gas-phase formation of SiH(NH<sub>2</sub>)<sub>3</sub> and CH<sub>4</sub> from SiH(CH<sub>3</sub>)(NH<sub>2</sub>)<sub>2</sub> and NH<sub>3</sub> by protonolysis by PW6B95-D3(BJ)//ωB97X-D3(BJ) -> ΔH<sub>rxn</sub> at 298 K -71.3 kJ/mol
gas-phase ligand exchange between HfH<sub>3</sub>I and SiH<sub>4</sub> to form HfH<sub>4</sub> and SiH<sub>3</sub>I by r2SCAN-D4//ωB97X-D3(BJ) (remark: not checked against measurements) -> ΔH<sub>rxn</sub> at 298 K 131.6 kJ/mol
the gas-phase protolysis SiCl(CH3)(NH2)2 + NH3 → SiCl(NH2)3 + CH4 by ωB97M-V//ωB97X-D3(BJ) -> ΔH<sub>rxn</sub> at 298 K -65.5 kJ/mol, ΔG<sub>rxn</sub> (100 °C, 1 bar) -58.7 kJ/mol, ΔG<sub>rxn</sub> (200 °C, 1 bar) -56.9 kJ/mol, ΔG<sub>rxn</sub> (300 °C, 1 bar) -55.1 kJ/mol, ΔG<sub>rxn</sub> (400 °C, 1 bar) -53.2 kJ/mol
gas-phase protonolysis Sb(N(CH<sub>3</sub>)<sub>2</sub>)3 + HCOOH → Sb(N(CH<sub>3</sub>)<sub>2</sub>)2(HCOO) + HN(CH<sub>3</sub>)<sub>2</sub> by ωB97M-V//ωB97X-D3(BJ) -> ΔH<sub>rxn</sub> at 298 K -52.3 kJ/mol, ΔG<sub>rxn</sub> (100 °C, 1 bar) -55.3 kJ/mol, ΔG<sub>rxn</sub> (200 °C, 1 bar) -56.2 kJ/mol, ΔG<sub>rxn</sub> (300 °C, 1 bar) -57.2 kJ/mol, ΔG<sub>rxn</sub> (400 °C, 1 bar) -58.1 kJ/mol
gas-phase protolysis Rh(EtCp)(cod) + CH3OH → Rh(CH3O)(cod) + EtCpH, EtCpH: 1-ethylcyclopentadiene, cod: 1,5-cyclooctadiene by r2SCAN-D4//ωB97X-D3(BJ) (remark: the same calculation in ωB97M-V missed its lab check on transition metals' reaction enthalpies) -> ΔH<sub>rxn</sub> at 298 K 147.2 kJ/mol
the gas-phase abstraction Rh(EtCp)(CO)2 + Cl → Rh(cyclo[C(CHCH3)CHCHCHCH])(CO)2 + HCl by ωB97M-V//ωB97X-D3(BJ) (remark: this method missed its lab check on transition metals' reaction enthalpies) -> ΔH<sub>rxn</sub> at 298 K -61.8 kJ/mol, ΔG<sub>rxn</sub> (100 °C, 1 bar) -73.5 kJ/mol, ΔG<sub>rxn</sub> (200 °C, 1 bar) -76.7 kJ/mol, ΔG<sub>rxn</sub> (300 °C, 1 bar) -79.9 kJ/mol, ΔG<sub>rxn</sub> (400 °C, 1 bar) -83.1 kJ/mol
homogeneous gas reaction Ti(CH<sub>3</sub>)Cl<sub>3</sub> + O → Ti(CH<sub>2</sub>)Cl<sub>3</sub> + OH (abstraction by O) by CCSD(T)//ωB97X-D3(BJ) (remark: the same calculation in ωB97M-V missed its lab check on transition metals' reaction enthalpies) -> ΔH<sub>rxn</sub> at 298 K -9.8 kJ/mol
gas-phase ligand exchange between TiH<sub>2</sub>Cl<sub>2</sub> and SiH<sub>4</sub> to form TiH<sub>3</sub>Cl and SiH<sub>3</sub>Cl by ωB97M-V//ωB97X-D3(BJ) (remark: not checked against measurements) -> ΔH<sub>rxn</sub> at 298 K 115.2 kJ/mol, ΔG<sub>rxn</sub> (100 °C, 1 bar) 111.8 kJ/mol, ΔG<sub>rxn</sub> (200 °C, 1 bar) 110.6 kJ/mol, ΔG<sub>rxn</sub> (300 °C, 1 bar) 109.4 kJ/mol, ΔG<sub>rxn</sub> (400 °C, 1 bar) 108.1 kJ/mol